First-principles data

Au<sub>3</sub>CuIn<sub>2</sub> (space group No. 156) | DFT (PBEsol) | mean atomic volume 18 A^3/atom
ScAgS2 (space group P3m1) | r2SCAN meta-GGA | elastic stiffness constant C<sub>13</sub> 55.54 GPa | elastic stiffness constant C<sub>33</sub> 124.0 GPa | elastic stiffness constant C<sub>44</sub> 10.37 GPa | Poisson's ratio ν<sub>H</sub> in the Hill approximation 0.372 | longitudinal sound speed in the polycrystalline material 4.857 km s⁻¹ | shear sound speed (polycrystalline) 2.189 km s⁻¹
lanthanum orthotantalate (space group No. 61) | DD-r2SCANH | calculated direct band gap 4.899 eV
Cd7Se3Te4 (space group R3m), +3.6% shear strain between [1-100] and [0001] | HSE06 hybrid DFT | calculated direct band gap 1.013 eV
CoPtRh<sub>3</sub>Al<sub>3</sub> (space group No. 99) | r2SCAN meta-GGA | elastic stiffness constant C<sub>44</sub> 122.3 GPa | Poisson's ratio ν<sub>H</sub> in the Hill approximation 0.285 | longitudinal sound speed in the polycrystalline material 5.970 km s⁻¹ | shear sound speed (polycrystalline) 3.274 km s⁻¹ | Debye temperature (elastic) 460.9 K
La<sub>5</sub>As<sub>4</sub>Bi (space group No. 166) | HSE06 hybrid DFT | calculated bandgap energy 0.0 eV
InMgSb (space group R3m) | PET-OMAD-S (machine-learned potential) | incompressibility 38 GPa
Na3AlF6 (space group I4/mmm), at 20 GPa | DFT-LDA | calculated direct band gap 5.730 eV
C<sub>16</sub>H<sub>8</sub>N<sub>2</sub> (space group No. 2), at p = 2 GPa | HSE06+D3 | calculated direct band gap 2.037 eV
tetragonal bismuth(III) oxybromide (space group No. 129), biaxial ε<sub>∥</sub> = -4.5%, (001) plane | LAK | conduction-band effective mass 0.38 m0
FeCu<sub>3</sub>Ni<sub>3</sub> (space group No. 107) | HSE06 hybrid DFT (remark: doubtful: it relaxed to a cell whose proportions differ from the given one's by over 8%) | formation energy from the elements 0.0 eV atom⁻¹
Zr<sub>2</sub>Ta<sub>2</sub>NbNi (space group No. 12) | PET-OMat-S (machine-learned potential) | lowest Γ-point phonon frequency excluding acoustic modes (imaginary reported as negative) 47.79 cm⁻¹
Ba<sub>2</sub>NiN<sub>2</sub> (space group No. 139) | PBEsol+SOC | largest local magnetic moment (spin contribution) 0.900 μB | largest orbital moment magnitude on any atom 0.019 μB
Zn2Pd3Pt3 (space group Pmmm) | r2SCAN meta-GGA | formation energy from the elements -0.3 eV atom⁻¹
ZrTiGe2O8 (space group I-4), +1.2% biaxial strain in the (001) plane | HSE06 hybrid DFT (remark: doubtful) | conduction-band effective mass 9.13 m0
K<sub>2</sub>PdSe<sub>2</sub> (space group No. 36) | HISS | calculated direct band gap 2.846 eV
C6H8N10O10 (space group P-1) | optB88-vdW | calculated direct band gap 2.484 eV
RuCu<sub>3</sub>Al<sub>3</sub> (space group No. 160) | DFT (PBEsol) | calculated bandgap energy 0.0 eV
V<sub>7</sub>Ru (space group No. 139), -4.5% [001] uniaxial strain | r2SCAN+rVV10 | calculated bandgap energy 0.0 eV
LaNa<sub>2</sub>BiS<sub>4</sub> (space group No. 10) | DFT (PBEsol) | formation energy from the elements -1.3 eV atom⁻¹
TiPt<sub>2</sub>CoGe<sub>2</sub> (space group No. 187), at p = 3 GPa | r2SCAN meta-GGA | electronic DOS in a window of about ±0.2 eV centered on the Fermi energy 0.609 states/eV per atom | spin polarization P close to the Fermi level -12.73 % | largest local magnetic moment (spin contribution) 1.600 μB
Zn<sub>2</sub>AlNO<sub>2</sub> (space group No. 36) | HSE06 hybrid DFT | mean atomic volume 11 A^3/atom
Ca<sub>2</sub>RuCu<sub>3</sub>O<sub>6</sub> (space group No. 12) | optPBE-vdW | electronic DOS in a window of about ±0.4 eV centered on the Fermi energy 0.444 states/eV per atom | spin polarization P close to the Fermi level 4.07 % | largest local magnetic moment (spin contribution) 1.757 μB
Ti<sub>5</sub>NbIr<sub>6</sub> (space group No. 71) | DFT (PBEsol) (remark: without LO-TO splitting) | highest phonon wavenumber at q = 0 (without LO–TO splitting) 323 cm⁻¹